First-principles data

Formula & Symmetry & Case & Method & Remark & Result \\
\hline
trigonal CoCuSbAs & P3m1, trigonal & - & PBE & - & average DOS within approximately ±0.2 eV of the Fermi level 0.734 states/eV per atom; avg. Fermi velocity v$_{F}$ 4.072 10⁵ m/s \\
tetragonal CoAgZn$_{2}$ & P4/mmm, tetragonal & (001)-plane biaxial strain: +1% & r2SCAN & doubtful & average DOS within approximately ±0.2 eV of the Fermi level 0.423 states/eV per atom \\
monoclinic Ni$_{2}$Pt$_{2}$GeSi$_{3}$ & Pm, monoclinic & - & WC & - & average DOS within approximately ±0.2 eV of the Fermi level 0.256 states/eV per atom \\
orthorhombic In$_{2}$TeP & Imma, orthorhombic & at 6 gigapascals & LDA & - & average DOS within approximately ±0.2 eV of the Fermi level 0.181 states/eV per atom \\
Co2NiCu & Imm2 & - & vdW-DF-cx & - & average DOS within approximately ±0.2 eV of the Fermi level 1.105 states/eV per atom; avg. Fermi velocity v$_{F}$ 2.529 10⁵ m/s; spin polarization ratio near the Fermi energy -70.53 %; maximum local spin moment 1.578 μ_B \\
trigonal Pb$_{2}$Cr$_{2}$Te$_{5}$ & P$\bar{3}$m1, trigonal & - & rVV10 & - & average DOS within approximately ±0.2 eV of the Fermi level 0.297 states/eV per atom; spin polarization ratio near the Fermi energy 62.60 %; maximum local spin moment 3.117 μ_B \\
cubic Sr$_{2}$CrReO$_{6}$ & Fm$\bar{3}$m, cubic & +2.4% equibiaxial strain in (110), other strain components zero & PBE & doubtful & average DOS within approximately ±0.2 eV of the Fermi level 0.578 states/eV per atom \\
cubic Ti & Im$\bar{3}$m, cubic & - & PBE & - & average DOS within approximately ±0.2 eV of the Fermi level 2.311 states/eV per atom; avg. Fermi velocity v$_{F}$ 2.950 10⁵ m/s \\
rhombohedral IrCo & R$\bar{3}$m, rhombohedral & - & PW91 & not the ground state & average DOS within approximately ±0.2 eV of the Fermi level 1.467 states/eV per atom; avg. Fermi velocity v$_{F}$ 3.800 10⁵ m/s; spin polarization ratio near the Fermi energy -7.65 %; maximum local spin moment 1.358 μ_B \\
Si4GeSn3 & Cm & - & WC & - & average DOS within approximately ±0.2 eV of the Fermi level 0.038 states/eV per atom \\
tetragonal Cu$_{2}$In$_{5}$ & I4/mmm, tetragonal & at 2 gigapascals & PBE & - & average DOS within approximately ±0.2 eV of the Fermi level 0.413 states/eV per atom \\
cubic BaFeO$_{3}$ & Pm$\bar{3}$m, cubic & - & PBEsol & - & average DOS within approximately ±0.2 eV of the Fermi level 0.216 states/eV per atom; spin polarization ratio near the Fermi energy -15.80 %; maximum local spin moment 2.729 μ_B \\